rev-vdW-DF2 predicts that the surface reaction AlHCl_ads → AlH_ads + Cl_ads on single-crystal Co(0001) (remark: this method puts whole depositions too far uphill) has a ΔrE for separately adsorbed species of -0.28 eV.

transition-state theory on r²SCAN+rVV10 predicts that the reaction C3H9OSi* + H2O → C3H10OSi + OH* at a full inhibitor layer of methoxytrimethylsilane (bound by SiMe3(OMe) + H* → SiC3H9* + CH4O; 2.5 per nm²) on amorphous HfO2 with 6.7 OH per nm² (1.19 nm² cell, gas at 10 Pa) (remark: this method missed its lab check on layers' densities and losses; one patch of a glass that a learned potential made) has a log10 of the desorption rate constant of the gaseous product in s⁻¹ at 250 °C of 11.8 and a log10 of the reaction probability per surface collision at 250 °C of -4.8.